DFT results

Task: estimate the ωB97M-V/SMD//B3LYP-D4 with no outer waters result for [Co(C3H3O4)(H2O)5]2+ (solvent: water) (octahedral, singlet, ligand bound by 1 carboxyl O, protonated at carboxyl O; ligand, in any protonation state: malonate).
Answer: intrinsic atomic orbital charge on Co 1.50 e, intrinsic atomic orbital charge on the malonate ligand -0.46 e, mean intrinsic atomic orbital charge per water ligand 0.19 e and intrinsic atomic orbital charge on the most positive H 0.455 e